First-principles data

a free-standing (111) film of 5 cation layers cut from polar orthorhombic (Pca21) Hf0.5Zr0.5O2, polar axis c, Hf and Zr in alternate planes, with 4 × (O added as a peroxide) on each face per 45 Å² cell by r2SCAN+rVV10 (remark: not checked against measurements) -> cation interlayer distance d_2,3, counted from the positive polar face 2.968 angstrom, cation interlayer distance d_3,4, counted from the positive polar face 2.987 angstrom, cation interlayer distance d_4,5, counted from the positive polar face 3.101 angstrom